At the PBEsol level, a neutral vacancy on the Sb sublattice (V(Sb)) in tetragonal Ni3Sb (space group I4/mmm) (32-atom cell) shows a density of states within about 0.4 eV of the Fermi level of 1.171 states/eV per atom.

According to PBEsol, a Se dopant on a Br site (Se(Br)) (site 2 of 2) in monoclinic Rb2TaF2Br4 (space group C2/m) (1 in 16) has a density of states within about 0.4 eV of the Fermi level of 0.274 states/eV per atom.

According to HSE12s, a La dopant on an Y site (La(Y)) (next to 1 As, 2 P and 3 Te) in rhombohedral Y8AsP3Te4 (space group R-3m) (1 in 16) has a density of states within about 0.4 eV of the Fermi level of 0.319 states/eV per atom.

According to HSE06, orthorhombic YTaN2 (space group Pnma) has a density of states within about 0.4 eV of the Fermi level of 0.124 states/eV per atom.

At the HSE06 level, a neutral O interstitial in Ta8Nb (space group I4/mmm) (27-atom cell) shows a density of states within about 0.4 eV of the Fermi level of 0.908 states/eV per atom.

At the r2SCAN level, a neutral Si vacancy (site 2 of 2) in Ti10Ge3Si3 (space group Amm2) (32-atom cell) shows a density of states within about 0.4 eV of the Fermi level of 0.773 states/eV per atom.

At the PBEsol level, a neutral vacancy on the Si sublattice (V(Si)) in tetragonal Pt4GeSi (space group P4/mmm) (24-atom cell) shows a density of states within about 0.4 eV of the Fermi level of 0.344 states/eV per atom.

At the LDA level, Fe substituting for Ir in Sr2IrCoSi2 (space group P-4m2) (1 in 4) shows a density of states within about 0.4 eV of the Fermi level of 0.600 states/eV per atom.

At the HSE06 level, a Fe dopant on a Ni site (Fe(Ni)) (next to 8 Al and 6 Ni) in tetragonal RuNi3Al4 (space group P4/mmm) (1 in 12) shows a density of states within about 0.4 eV of the Fermi level of 0.259 states/eV per atom, a spin polarisation near the Fermi level of -2.20 %, a net spin moment of the cell of 0.271 μB and a largest spin moment on one atom of 1.860 μB.

According to PBEsol, tetragonal MgInAl (space group P4/nmm) (remark: doubtful) has a density of states within about 0.4 eV of the Fermi level of 0.476 states/eV per atom.

At the revTPSS level, cubic MgRuIrGe (space group F-43m) shows a density of states within about 0.4 eV of the Fermi level of 0.429 states/eV per atom.

According to r2SCAN, Na substituting for Ca in CaScSe2 (space group P4/mmm) (1 in 8) has a density of states within about 0.4 eV of the Fermi level of 0.420 states/eV per atom.

According to PBEsol, a Hf dopant on a Ta site (Hf(Ta)) (site 1 of 4) in trigonal Ti3Ta4SiC4 (space group P3m1) (1 in 16) has a density of states within about 0.4 eV of the Fermi level of 0.455 states/eV per atom.

At the PBEsol level, neutral Ru on the Nb site (Ru(Nb)) in tetragonal Nb2MoRu9 (space group P4/mmm) (48-atom cell) shows a density of states within about 0.4 eV of the Fermi level of 1.026 states/eV per atom.

According to HSE06, Si substituting for In in Pd5In2Ge (space group Pbam) (1 in 8) has a density of states within about 0.4 eV of the Fermi level of 0.276 states/eV per atom.

At the v2-sregTM level, W3VS5Se3 (space group P3m1) shows a density of states within about 0.4 eV of the Fermi level of 0.145 states/eV per atom, a spin polarisation near the Fermi level of -26.80 % and a largest spin moment on one atom of 0.849 μB.

According to PBEsol, neutral Nb on the Zr site (Nb(Zr)) (site 4 of 4) in trigonal Zr4TiNbN6 (space group P3m1) (48-atom cell) (remark: doubtful: the cells may differ in a second way, such as a distortion that only some of them made, so their differences needn't come from the stated change) has a density of states within about 0.4 eV of the Fermi level of 0.363 states/eV per atom.

According to PBEsol, a neutral Mn vacancy (site 1 of 4) in Ti3Mn8Al (space group P3m1) (36-atom cell) has a density of states within about 0.4 eV of the Fermi level of 1.128 states/eV per atom, a spin polarisation near the Fermi level of 2.98 %, a net spin moment of the cell of 4.294 μB and a largest spin moment on one atom of 1.436 μB.

According to HSE06, orthorhombic Sr4SiGe3 (space group Pmm2) has a density of states within about 0.4 eV of the Fermi level of 0.301 states/eV per atom.

At the r2SCAN level, a Hf dopant on a Zr site (Hf(Zr)) (site 3 of 3) in rhombohedral Zr3TaWC5 (space group R3m) (1 in 12) shows a density of states within about 0.4 eV of the Fermi level of 0.207 states/eV per atom.

According to r2SCAN, an Ag dopant on a Pt site (Ag(Pt)) in tetragonal LaPt4Au8 (space group I4/mmm) (6.25% Ag) has a density of states within about 0.4 eV of the Fermi level of 0.371 states/eV per atom.

According to PBEsol+SOC, a Nb dopant on a U site (Nb(U)) in hexagonal UB2 (space group P6/mmm) (1 in 12) has a density of states within about 0.4 eV of the Fermi level of 0.977 states/eV per atom.

At the r2SCAN level, a neutral Co-on-Pt antisite in Co2PtNi (space group P4/mmm) (32-atom cell) shows a density of states within about 0.4 eV of the Fermi level of 0.815 states/eV per atom, a spin polarisation near the Fermi level of -66.47 %, a net spin moment of the cell of 42.37 μB and a largest spin moment on one atom of 2.097 μB.

At the HISS level, Cu substituting for Pd (site 2 of 3) in Ba2Pd4As3Bi (space group C222) (1 in 12) shows a density of states within about 0.4 eV of the Fermi level of 0.398 states/eV per atom.

At the r2SCAN level, a S dopant on a N site (S(N)) (site 2 of 2) in orthorhombic Nb4Cr4CN3 (space group Amm2) (1 in 6) shows a density of states within about 0.4 eV of the Fermi level of 0.395 states/eV per atom.

According to HSE06, a Sn dopant on a Si site (Sn(Si)) in B20 NiSi (space group P213) (25% Sn) has a density of states within about 0.4 eV of the Fermi level of 0.290 states/eV per atom.

According to HSEsol, a Ga dopant on a Zn site (Ga(Zn)) in trigonal LaAuZnAs2 (space group P3m1) (1 in 9) has a density of states within about 0.4 eV of the Fermi level of 0.112 states/eV per atom.

At the MS-B86bl level, a W dopant on a Cr site (W(Cr)) in orthorhombic VCr2AlB4 (space group Pmmm) (1 in 8) shows a density of states within about 0.4 eV of the Fermi level of 0.374 states/eV per atom.

According to HISS+SOC, neutral interstitial Ca (Ca(i)) in trigonal CaLaAl2Si2 (space group P-3m1) (24-atom cell) has a density of states within about 0.4 eV of the Fermi level of 0.287 states/eV per atom.

According to r2SCAN, hexagonal HfTiGe (space group P-62m) has a density of states within about 0.4 eV of the Fermi level of 0.548 states/eV per atom.

According to HISS, a neutral vacancy on the Sc sublattice (V(Sc)) (site 1 of 2) in hexagonal Sc2S (space group P63mc) (24-atom cell) has a density of states within about 0.4 eV of the Fermi level of 0.602 states/eV per atom.

According to r2SCAN, tetragonal SrMgPd2Ga (space group I-4m2) has a density of states within about 0.4 eV of the Fermi level of 0.437 states/eV per atom.